Calculated properties

## Ru(C2H5)Cp(CO)2 adsorbed on Ru(0001) precovered with 1.3 (Cp) per nm², surface cell area 1.59 nm²
rev-vdW-DF2 results
shortest bond from adsorbate Ru to surface Ru: 2.77 Å
shortest bond from adsorbate C to surface Ru: 1.94 Å
shortest bond from adsorbate O to surface Ru: 2.23 Å
longest Ru-C bond length within the adsorbate: 2.31 Å
longest C-C bond length within the adsorbate: 1.52 Å
longest C-O bond length within the adsorbate: 1.25 Å